{"formula": "orthorhombic Zr2PtPd", "sg": "Pmn21, orthorhombic", "xc": "DFT (PBEsol)", "volume [A^3/atom]": 18.6}
{"formula": "tetragonal Fe7Pt6Pd", "sg": "P4/mmm, tetragonal", "xc": "PBEsol+DMFT", "maximum long-time d-shell magnetic moment in the paramagnetic phase [Bohr magnetons]": 2.677, "maximum equal-time d-shell moment [Bohr magnetons]": 2.871}
{"formula": "LiRuO3", "sg": "R3c", "case": "(11-20) surface, 7.5 Å film", "xc": "MS-PBEl", "remark": "doubtful: it includes the strain energy of another functional's geometry", "γ_surf [J m⁻²]": 0.92}
{"formula": "Mg3Ir2Ag", "sg": "P4/mmm", "case": "(110) surface, 6.7 Å film", "xc": "MS-PBEl", "remark": "doubtful: it includes the strain energy of another functional's geometry", "γ_surf [J m⁻²]": 1.62}
{"formula": "trigonal NaAg2TlSe2", "sg": "P-3m1, trigonal", "case": "(11-20) slab, 6.7 Å film", "xc": "hybrid DFT (HSE06)", "computed energy band gap [eV]": 1.54}
{"formula": "AgP2BiSe6", "sg": "R-3", "xc": "DFT-LDA", "electron effective mass m* [m_e]": 0.20}
{"formula": "La2BiO2", "sg": "Fmmm", "xc": "vdW-DF2", "mean density of states in a window of roughly ±0.4 eV centred on EF [states/eV per atom]": 0.175}
{"formula": "orthorhombic CaCu2O3", "sg": "Pmmn, orthorhombic", "case": "Ni replacing Cu (NiCu), 1 in 16", "xc": "DFT (r2SCAN)", "remark": "doubtful: the run may have ended in a false, metastable or unconverged electronic or spin state", "mean density of states in a window of roughly ±0.4 eV centred on EF [states/eV per atom]": 0.190, "degree of spin polarisation around EF [%]": -12.17, "total magnetization of the cell [Bohr magnetons]": 0.835, "max. atomic spin moment ms [Bohr magnetons]": 0.515}
{"formula": "cubic AuSb", "sg": "Fm-3m, cubic", "xc": "DFT (PBEsol)", "computed energy band gap [eV]": 0.00}
{"formula": "ThOs2", "sg": "Fd-3m", "xc": "MS0", "mean density of states in a window of roughly ±0.4 eV centred on EF [states/eV per atom]": 0.941}
{"formula": "orthorhombic Sn2CN2O", "sg": "Pccn, orthorhombic", "case": "Br replacing O (BrO), 1 in 8", "xc": "DFT (r2SCAN)", "doped-site bond distance d_avg, averaged over the 4 nearest neighbours [Å]": 2.960, "change in cell volume per atom [%]": 7.213}
{"formula": "rhombohedral K3Au3As2", "sg": "R-3m, rhombohedral", "xc": "DD-r²SCANH", "computed largest energy gap near the Fermi level [eV]": 1.828, "computed occupied-unoccupied gap [eV]": 1.828}
{"formula": "tetragonal Zn4O3S", "sg": "I-42m, tetragonal", "case": "(100) slab, 7.2 Å film", "xc": "hybrid DFT (HSE06)", "conduction band minimum below the vacuum level [eV]": 3.96}
{"formula": "cubic V", "sg": "Pm-3n, cubic", "xc": "MS-PBEl", "mean density of states in a window of roughly ±0.2 eV centred on EF [states/eV per atom]": 1.275}
{"formula": "Cu2CdSnTe4", "sg": "I-42m", "xc": "HSEsol", "remark": "doubtful", "computed largest energy gap near the Fermi level [eV]": 0.756}
{"formula": "Ca3Cu7Zn2", "sg": "R-3m", "xc": "DFT-LDA", "volume [A^3/atom]": 15.1}